Simulation summary

| Compound | Space group | System | Method | Remark | Result |
|---|---|---|---|---|---|
| orthorhombic cobalt copper silicide CoCuSi$_{2}$ | Pmc2$_{1}$ | -1% (001) biaxial strain | MACE-MPA-0 (machine-learned potential) | - | energy difference ΔE with respect to the unstrained lattice 1.444 meV atom⁻¹; mean in-plane normal stress in the tension-positive convention -1.921 GPa |
| orthorhombic barium hafnium titanium oxide Ba$_{3}$HfTi$_{2}$O$_{9}$ | Pmm2 | +1.6% strain along the [010] axis, no transverse cell relaxation | DFT (r2SCAN) | - | energy difference ΔE with respect to the unstrained lattice 2.856 meV atom⁻¹; σ$_{uniaxial}$ (tensile > 0) 4.622 GPa |
| alpha-Ga$_{2}$O$_{3}$ | R$\bar{3}$c | -1.2% (0001) biaxial strain | DFT (r2SCAN) | - | energy difference ΔE with respect to the unstrained lattice 4.190 meV atom⁻¹; mean in-plane normal stress in the tension-positive convention -6.027 GPa |
| antifluorite Mg$_{2}$Pb | - | +2% strain applied along the [110] axis | EAM (force field) | - | energy difference ΔE with respect to the unstrained lattice -0.160 meV atom⁻¹; σ$_{uniaxial}$ (tensile > 0) -0.048 GPa |
| rhombohedral MgSnCSe | R3m | -1.6% strain applied along the [11$\bar{2}$0] axis | DFT (LDA) | - | energy difference ΔE with respect to the unstrained lattice 1.122 meV atom⁻¹; σ$_{uniaxial}$ (tensile > 0) -1.080 GPa |
| monoclinic In$_{3}$GaP$_{2}$As$_{2}$ | Cm | +0.5% strain applied along the [010] axis | MACE-MPA-0 (machine-learned potential) | - | energy difference ΔE with respect to the unstrained lattice 0.145 meV atom⁻¹; σ$_{uniaxial}$ (tensile > 0) 0.348 GPa |
| trigonal gallium aluminum nitride GaAlN$_{2}$ | P3m1 | -1% (0001) biaxial strain | PET-OMAD-S (machine-learned potential) | - | energy difference ΔE with respect to the unstrained lattice 2.969 meV atom⁻¹; mean in-plane normal stress in the tension-positive convention -4.402 GPa |
| TaVO5 | P21/m | +2.25% shear strain between [010] and [001] | SevenNet-l3i5 (machine-learned potential) | - | energy difference ΔE with respect to the unstrained lattice 0.480 meV atom⁻¹; tangential stress 0.515 GPa |
| hexagonal GeO$_{2}$ | - | -1.5% strain applied along the [1$\bar{1}$00] axis | WC | - | energy difference ΔE with respect to the unstrained lattice 0.376 meV atom⁻¹; σ$_{uniaxial}$ (tensile > 0) -0.642 GPa |
| trigonal cadmium zinc oxide CdZnO$_{2}$ | P3m1 | -1% (0001) biaxial strain | SevenNet-l3i5 (machine-learned potential) | - | energy difference ΔE with respect to the unstrained lattice 1.231 meV atom⁻¹; mean in-plane normal stress in the tension-positive convention -1.358 GPa |
| TiO$_{2}$-II | Pbcn | (001) in-plane biaxial strain of -1.5%, no out-of-plane cell relaxation | Buckingham (force field) | - | energy difference ΔE with respect to the unstrained lattice 7.706 meV atom⁻¹; mean in-plane normal stress in the tension-positive convention -8.538 GPa |
| Al2InGaO6 | R3 | +1.6% uniaxial strain along [11-20] | DFT (PBEsol) | - | energy difference ΔE with respect to the unstrained lattice 2.238 meV atom⁻¹; σ$_{uniaxial}$ (tensile > 0) 4.847 GPa |
| trigonal SnSiGe$_{2}$ | P3m1 | -2.4% strain applied along the [11$\bar{2}$0] axis | DFT (r2SCAN) | - | energy difference ΔE with respect to the unstrained lattice 5.289 meV atom⁻¹; σ$_{uniaxial}$ (tensile > 0) -2.830 GPa |
| Sc2SeTe2 | P-6m2 | -1% biaxial strain in the (0001) plane | DFT (PBE) | - | energy difference ΔE with respect to the unstrained lattice 2.537 meV atom⁻¹; mean in-plane normal stress in the tension-positive convention -1.379 GPa |
| BiIn2SbTe6 | - | sheet, +1% uniaxial strain along a shortest lattice vector | DFT (PBE) | - | energy difference ΔE with respect to the unstrained lattice 0.436 meV atom⁻¹; 2D uniaxial stress σ (positive in tension) 0.299 N/m |
| tetragonal SnSiTe | P4/nmm | (001) in-plane biaxial strain of +2.4%, no out-of-plane cell relaxation | rev-vdW-DF2 | doubtful | energy difference ΔE with respect to the unstrained lattice 10.88 meV atom⁻¹ |